Compound & Case & Theory & Remark & Mixing energy relative to isostructural In$_3$Se$_2$S and In$_3$Te$_2$S sheets [meV/atom] \\
\hline
In6TeSe3S2 & sheet & PBEsol & doubtful: it includes the strain energy of another functional's geometry & -1.635 \\
In$_6$Te$_3$SeS$_2$ & 2D sheet & PET-OMAD-S (machine-learned potential) & - & -2.056 \\